Crystal	Symmetry	System	Theory	Remark	Energy difference ΔE with respect to the unstrained lattice [meV per atom]
Ag4Al3	I4mm	+2.4% biaxial strain in the (001) plane	DFT (PBEsol)	doubtful	4.579